DFT (r2SCAN) predicts that orthorhombic barium metasilicate has an average Bader volume per Ba atom of 25.5 Å^3, an average Bader volume per Si atom of 2.8 Å^3 and an average Bader volume per O atom of 17.4 Å^3.
r2SCAN+U gives cubic Tl2ZnVF6 [Fm-3m] an average Bader volume per Tl atom of 24.4 Å^3, an average Bader volume per Zn atom of 8.4 Å^3, an average Bader volume per V atom of 10.1 Å^3 and an average Bader volume per F atom of 12.7 Å^3.
DFT (r2SCAN) predicts that orthorhombic CrFe4Ga [Imma] has an average Bader volume per Cr atom of 11.4 Å^3, an average Bader volume per Fe atom of 12.2 Å^3 and an average Bader volume per Ga atom of 13.6 Å^3.
r2SCAN+rVV10 predicts that Sn4S5 [I4/m] has an average Bader volume per Sn atom of 19.6 Å^3 and an average Bader volume per S atom of 27.6 Å^3.
DFT (r2SCAN) gives rhombohedral Sr3Rh2Zn [R-3c] an average Bader volume per Sr atom of 22.1 Å^3, an average Bader volume per Rh atom of 36.3 Å^3 and an average Bader volume per Zn atom of 27.2 Å^3.
DFT (r2SCAN) predicts that tetragonal MnAu6In2 [P4_2/mnm] has an average Bader volume per Mn atom of 11.6 Å^3, an average Bader volume per Au atom of 20.1 Å^3 and an average Bader volume per In atom of 15.4 Å^3.
DFT (r2SCAN) predicts that Ca4Ga2N [I41/amd] has an average Bader volume per Ca atom of 15.1 Å^3, an average Bader volume per Ga atom of 40.4 Å^3 and an average Bader volume per N atom of 19.5 Å^3.
DFT (r2SCAN) gives tetragonal YMn2Si2 [I4/mmm] an average Bader volume per Y atom of 14.6 Å^3, an average Bader volume per Mn atom of 13.3 Å^3 and an average Bader volume per Si atom of 18.9 Å^3.
DFT (r2SCAN) predicts that Ga4Al5 [Cmmm] has an average Bader volume per Ga atom of 19.6 Å^3 and an average Bader volume per Al atom of 14.8 Å^3.
r2SCAN+U gives BaCaCo2F8 [P-1] an average Bader volume per Ba atom of 24.4 Å^3, an average Bader volume per Ca atom of 11.5 Å^3, an average Bader volume per Co atom of 10.7 Å^3 and an average Bader volume per F atom of 14.7 Å^3.
r2SCAN+rVV10 predicts that hexagonal Fe2Ga2S5 [P6_3/mmc] has an average Bader volume per Fe atom of 10.3 Å^3.
DFT (r2SCAN) predicts that LaMg4Rh [Pmma] has an average Bader volume per La atom of 28.7 Å^3, an average Bader volume per Mg atom of 14.7 Å^3 and an average Bader volume per Rh atom of 52.5 Å^3.